Calculated properties

With r2SCAN, we obtain for a BePt₈(211) slab [I4/mmm, #139] a surface formation energy of 1.90 J m⁻².
With r2SCAN, we obtain for a CPaSi₂V₂(103) slab [I4/mmm, #139] a surface formation energy of 1.81 J m⁻².
Calculations on a Ba₂O₇Ta₂(211) slab [Fd-3m, #227] with r2SCAN yield a surface formation energy of 0.55 J m⁻².
Calculations on a LaLuSe₃(301) slab [Pnma, #62] with r2SCAN+rVV10 yield a surface formation energy of 0.84 J m⁻².